According to r²SCAN, Ga2AlP3 (space group P3m1) has a hole effective mass (harmonic mean over directions) of 0.326 m_e.

At the GGA-PBE level, InGaO3 (space group C2/m, #12) (remark: doubtful) shows a hole effective mass (harmonic mean over directions) of 0.606 m_e.

According to GGA-PBEsol, O3-lithium cobalt oxide (-0.5% equibiaxial strain in (11-20)) (remark: doubtful) has a hole effective mass (harmonic mean over directions) of 3.545 m_e.

At the GGA-PBE level, LuSbO4 (space group P21212) shows a hole effective mass (harmonic mean over directions) of 1.666 m_e, a Voigt–Reuss–Hill shear modulus of 60.80 GPa, a Young's modulus (Voigt–Reuss–Hill average) of 160.7 GPa, a ν_VRH of 0.321 and a longitudinal wave speed cL in a polycrystal of 5.463 km s⁻¹.

At the r²SCAN level, In4Al2P5As (space group Pmm2, #25) shows a hole effective mass (harmonic mean over directions) of 0.227 m_e.

At the GLLB-SC level, MgSn2GeO4 (space group Cm, #8) shows a hole effective mass (harmonic mean over directions) of 1.390 m_e.

At the rev-vdW-DF2 level, TiO2 (titanium dioxide) (space group Pca21, #29) (at the lattice parameters of HfO2) shows a hole effective mass (harmonic mean over directions) of 1.278 m_e. When unstrained TiO2 (anatase, I41/amd) is measured, the hole mass is 0.8 m_e.

At the LDA level, B2PN (space group P-4m2, #115) shows a hole effective mass (harmonic mean over directions) of 0.245 m_e.

At the LDA level, MgSiF6 (magnesium hexafluorosilicate) (space group P4/mmm, #123) shows a hole effective mass (harmonic mean over directions) of 2.370 m_e.

According to GGA-PBE, MgZn5O6 (space group R3, #146) has a hole effective mass (harmonic mean over directions) of 0.623 m_e.

At the GGA-PBEsol level, Mg2HgS3 (space group P3m1, #156) shows a hole effective mass (harmonic mean over directions) of 0.363 m_e.

At the GGA-PBEsol level, PbFCl-type BaFBr shows a hole effective mass (harmonic mean over directions) of 1.058 m_e.

At the revTPSS level, InGa3Al2Sb6 (space group Cm, #8) (remark: doubtful: the gap is so narrow that the bands may be inverted) shows a hole effective mass (harmonic mean over directions) of 0.080 m_e.

At the TPSS level, Li5PS4Cl2 (space group Amm2, #38) (uniaxial ε_[010] = +1.5%, ε⊥ = 0) (remark: doubtful) shows a hole effective mass (harmonic mean over directions) of 1.506 m_e.

At the r²SCAN level, BHfN2Cl (space group I-4m2, #119) shows a hole effective mass (harmonic mean over directions) of 1.029 m_e.

According to r²SCAN+rVV10, GaS (space group P63mc) (+2.25% shear strain between [1-100] and [11-20]) has a hole effective mass (harmonic mean over directions) of 0.426 m_e.